First-principles data

| crystal | system | method | remark | Eth (thermochemical, 0 K) [eV] |
|---|---|---|---|---|
| dissociative electron ionisation of isolated Cr(PF3) (products: Cr⁺, PF3, 2 e⁻) | - | B2GP-PLYP-D3(BJ)//ωB97X-D3(BJ) | not checked against measurements | 6.84 |
| the gas-phase ion-pair formation e⁻ + MeCH=NH → CH3CNH⁺ + H⁻ + e⁻ | parent molecule: ethanimine | B2GP-PLYP-D3(BJ)//ωB97X-D3(BJ) | not checked against measurements | 9.60 |
| Br⁻ + S channel in DEA to gaseous SBr | - | CCSD(T)//ωB97X-D3(BJ) | not checked against measurements | -0.87 |
| gas-phase dissociative ionization e⁻ + TiCpMe → TiMe⁺ + Cp + 2 e⁻ | - | CCSD(T)//ωB97X-D3(BJ) | not checked against measurements | 11.04 |
| gas-phase ion-pair formation e⁻ + Cu(OH)(Me-amd) → Cu(OH)⁻ + Me-amd⁺ (rearranged) + e⁻ | Me-amd: N,N'-dimethylacetamidinato | PBE0-D3(BJ)//ωB97X-D3(BJ) | not checked against measurements | 9.96 |
| gas-phase dissociative electron attachment e⁻ + CH2NMe2 → MeN=CH2 + CH3⁻ | parent molecule: dimethylaminomethyl radical | r2SCAN-D4//ωB97X-D3(BJ) | not checked against measurements | 0.98 |
| gas-phase dissociative electron attachment e⁻ + Ta(O)Me → TaMe⁻ + O | - | PBE0-D3(BJ)//ωB97X-D3(BJ) | not checked against measurements | 7.30 |
| process MoO2I(g) + e⁻ → MoO2(g) + I⁺(g) + 2e⁻ | - | ωB97M-V//ωB97X-D3(BJ) | not checked against measurements; includes a large, rough spin-orbit shift | 13.39 |
| the gas-phase ion-pair formation e⁻ + CHF2CF2 → C2HF3⁺ + F⁻ + e⁻ | parent molecule: 1,1,2,2-tetrafluoroethyl radical | CCSD(T)//ωB97X-D3(BJ) | not checked against measurements | 9.23 |
| the gas-phase dissociative electron attachment e⁻ + MoO2Cl(OEt) → MoOCl(OEt)⁻ + O | - | ωB97M-V//ωB97X-D3(BJ) | not checked against measurements; unsure, as CCSD(T) disagrees | 4.45 |
| H-loss channel forming CFI⁻ in DEA to gaseous CHFI | - | r2SCAN-D4//ωB97X-D3(BJ) | not checked against measurements | 1.70 |
| gas-phase dissociative electron attachment e⁻ + MgH(tBu) → Mg(tBu) + H⁻ | - | B2GP-PLYP-D3(BJ)//ωB97X-D3(BJ) | not checked against measurements | 2.23 |